Computed values

Crystal, Space group, System, Theory, Heat of solution of Cl on C's site [eV], Heat of solution of Cl on C's site at saturation [eV], Change of volume by one atom of Cl on C's site [Å³]
TiMoC2, R-3m, dilute Cl solute, r2SCAN, 0.49, 2.60, 13.4
Ti2Mo2C3, #12, dilute Cl dopant, r2SCAN, 1.52, 3.89, 10.1